DFT results

CuLuO2 [P63/mmc] (-1.5% biaxial strain parallel to (10-10)) was studied in hybrid DFT (HSE06), where its computed minimum direct band gap equals 4.069 eV.